## Pt(PF3) adsorbed on Si-terminated PtSi(011) (b < a < c) precovered with 10.1 Si nm⁻², cell cross-section 1.58 nm^2
rev-vdW-DF2 results
remark: this method missed its lab check on clean surfaces
formation energy relative to Pt(s), HF(g), PH3(g) and H2(g): -3.55 eV
ΔΔE_ads vs. clean surface (positive = weaker binding): -0.78 eV

## the gas-phase addition MoO2Cl2 + H2S → MoO(OH)(SH)Cl2
r²SCAN-D4//ωB97X-D3(BJ) results
remark: not checked against measurements
activation enthalpy ΔH‡ at 298 K for the singlet pathway from isolated reactants: 65.6 kJ mol⁻¹

## silanol-terminated SiO2 (α-cristobalite, (101) face) with 4.9 single ≡Si–OH sites per nm², surface O atom (bonded to Si, and to Fe of the adsorbate; 0.3 Å below the adsorbate-free surface's top heavy atom) beside the adsorbed product of the step O-H* + Fe(iPr-amd)2 → O-Fe(iPr-amd)* + HiPr-amd (iPr-amd = N,N'-diisopropylacetamidinato), θ = 0.61 nm⁻²
r²SCAN+rVV10 results
remark: the product may have lower forms
bond length d(O-Si): 1.58 Å
O(surface)-Fe(adsorbate) bond distance: 1.85 Å

## elementary step Al(acac)(CH3)2* → Al(acac)(CH3)* + CH3* on the molybdenum (321) surface, acac: acetylacetonate
harmonic transition-state theory on r²SCAN+rVV10//rev-vdW-DF2 results
remark: the same calculation in rev-vdW-DF2 missed its lab check on barriers
decadic logarithm of the forward rate coefficient in s⁻¹ at 200 °C: 11.8
decadic logarithm of the forward rate coefficient in s⁻¹ at 300 °C: 12.2
decadic logarithm of the forward rate coefficient in s⁻¹ at 400 °C: 12.4
log₁₀(k_−1/s⁻¹), reverse step, per site with θ = 1 for each reacting adsorbate, T = 300 °C: 7.5

## organosilicate glass (SiCOH) with one methyl group to three Si (modelled as Si30C10O55H30), reaction Si-CH3 + CH3OH → Si-OCH3 + CH4 of one molecule with one Si-CH3 bond, at one 1.83 Å bond picked for a low transition state, with the attacked Si bonded to 3 O and 1 C, and the leaving C to 3 H and 1 Si at angles of 108°, 112° and 113° to the bond
r²SCAN+rVV10 results
remark: the glass is a bond-switching model
zero-point vibrational energy correction for the pre-reactive complex with respect to the separated molecule and glass: 0.04 eV
zero-point energy correction to the transition-state energy relative to the free gas and the empty glass: -0.08 eV
ZPVE correction to the reaction energy (free molecule and guest-free glass as reactants, by-product released to the gas phase): -0.02 eV

## 4H-SiC, O(C)-Ti(Si), 4H polytype, charge -1, spin 1/2, on the hexagonal site of C and the quasi-cubic site of Si, about Cs symmetry, nucleus: Ti with 1 O at 2.04 Å, 3 C at 2.07 to 2.30 Å and 1 Si at 2.61 Å, part of the defect and with the most spin
r²SCAN on HSE06 geometries results
remark: not checked against measurements
⁴⁷Ti QCC: -23.5 MHz

## bare monoclinic ZrO2(-111), Cl atom (bonded to Cl, and to Zr of the surface) of intact adsorbed Cl2, coverage 0.75 per nm²
r²SCAN on r²SCAN+rVV10 geometries results
remark: at best metastable, as a reacted form is lower
initial-state Bader charge of Cl (no core hole): -0.04 e

## antipolar orthorhombic (Pbca) ZrO2 co-doped with 6.25 cat.% La and 6.25 cat.% Nb, +2% biaxial strain relative to the polar phase's (001) plane, lowest-energy orientation for this phase, one Zr28La2Nb2O64 SQS cell
r²SCAN results
remark: not checked against measurements
shortest pseudocubic lattice parameter: 4.994 Å
second-longest pseudocubic lattice parameter: 5.211 Å
longest pseudocubic lattice parameter: 5.418 Å